DFT results

According to RPBE + transition-state theory with r2SCAN vibrations, tetragonal Hf2Si (I4/mcm, #140) (at stoichiometry) (remark: the same calculation in r2SCAN missed its lab check on diffusion in compounds; a lower path may exist) has a diffusion activation energy Q in the c direction at 300 °C for net transport of entire formula units (not tracer diffusion) of 5.35 eV, a log10 Dc of whole formula units (Dc in cm²/s, net transport along c, not tracer) at 100 °C of -72.5, a log10 Dc of whole formula units (Dc in cm²/s, net transport along c, not tracer) at 300 °C of -47.3 and a log10 Dc of whole formula units (Dc in cm²/s, net transport along c, not tracer) at 400 °C of -40.3.